Calculated properties

| Crystal | Space group | System | Functional | Result | experimental value |
|---|---|---|---|---|---|
| Ga2RuO5 | C2/c | - | r2SCAN | crystal density 6.68 g/cm3; energy relative to competing phases 36 meV/atom; cohesion energy 4.99 eV/atom; electronic density of states at the Fermi level N(EF) 0.16 per eV per atom | - |
| SbO2 | P-6m2 | (11-22) surface | r2SCAN | surface energy σ 0.37 J/m² | - |
| Sc2ZrTaN5 | P-1 | - | r2SCAN | mean atomic volume 12.5 Å³ per atom | - |
| alpha-cristobalite aluminium phosphate | - | - | DD-RSH-CAM | calculated Eg 11.02 eV | AlPO4 (phase not stated): optical gap 8.1 eV |
| Mn3ZrS5 | C2/m | - | r²SCAN+rVV10 | calculated Eg 0.43 eV | - |
| Sr2CaH6 | Pnma | - | r²SCAN, from the elastic constants | vL (polycrystal) 5.17 km s⁻¹; transverse elastic wave velocity vt of the polycrystalline material 3.08 km s⁻¹; Debye characteristic temperature from elastic data 423 K | - |
| In4C | P-43m | - | r2SCAN | mean atomic volume 22.7 Å³ per atom | - |
| iron(II) oxide | I-4m2 | double counting: following, bands: pbesol, kelvin: 600 | PBEsol+DMFT at 600 K | magnetic-ion contribution to the states at the poorer edge of that gap 0.00 % | - |
| CuBO3 | R-3c | - | r2SCAN | magnetic moment 0.00 μB per atom | - |
| Mo12Fe12C5 | F-43m | - | PBEsol | shear elastic modulus 138 GPa; modulus of elasticity in tension 361 GPa | - |
| Ba2CaC6O6N6 | R-3 | - | diffusion Monte Carlo on cohesion (with LDA's fixed nodes) | DMC cohesive energy 5.99 eV/atom | - |
| FeRhGa2 | I4/mmm | j: 0.65, double counting: fixed, bands: r2scan, kelvin: 600 | r²SCAN+DMFT at 600 K with J = 0.65 eV and a fixed double counting, paramagnetic | paramagnetic DMFT band gap 0.0 eV; largest screened local moment along one axis from paramagnetic DMFT 0.94 Bohr magnetons; largest equal-time local moment ⟨m_z²⟩^(1/2) from dynamical mean-field theory (DMFT) 1.87 Bohr magnetons | - |
| AgMn(SeO4)2 | P-1 | - | HSE06 | largest atom-resolved magnetic moment 3.32 Bohr magnetons; μ0M 0.00 T; lowest energy among non-FM spin configurations, referenced to FM -1 meV per magnetic atom | - |
| Zn10Fe3P11S36 | P1 | - | r²SCAN+rVV10 | stabilisation energy of non-collinear magnetic order with respect to the lowest-energy collinear order 1.2 meV per magnetic atom; energy gain of noncollinear order at fixed geometry 0.6 meV per magnetic atom; noncoplanar stabilization energy relative to the most stable coplanar or collinear spin configuration 0.0 meV per magnetic atom; stabilization energy of the most stable spin configuration found, collinear or not, relative to the trial's own configuration 1.2 meV per magnetic atom; angle between moments on the nearest non-collinearly aligned neighbours 5 degrees; resultant moment per magnetic site with spin orientations relaxed 0.69 Bohr magnetons | - |
| Be4Ga2Ge3SiN10 | C2 | - | r²SCANh | ΔEf -0.86 eV/atom | - |
| Ag3NiNbO5 | C2/m | - | r²SCAN+U | crystal density 6.87 g/cm3; energy relative to competing phases 32 meV/atom | - |
| actinium oxide | P-3m1 | - | r2SCAN | magnetic moment 0.00 μB per atom | - |
| CaScO2 | R-3m | - | r2SCAN | ΔEf -3.14 eV/atom | - |
| Ba2FeN | I4/mcm | - | r2SCAN | calculated Eg 0.00 eV | - |
| SrCrO2 | Cmcm | - | r2SCAN | bulk modulus B0 100 GPa | - |
| SrScO2 | P21/m | - | r2SCAN | ΔEf -3.10 eV/atom | - |
| Y5C3P | P21/m | - | r2SCAN | ΔEf -0.74 eV/atom | - |
| YIrW3O12 | R-3 | - | r2SCAN | magnetic moment 0.00 μB per atom | - |
| Cs3RbPb2Sn2 | P23 | - | r²SCAN+rVV10 | ΔEf -0.39 eV/atom | - |